Computed values

ordered In0.5Al0.5Bi (space group No. 47), under +1.8% shear between [001] and [100] | PET-OMAD-S (machine-learned potential) | elastic strain energy 0.455 meV/atom | shear stress 0.311 GPa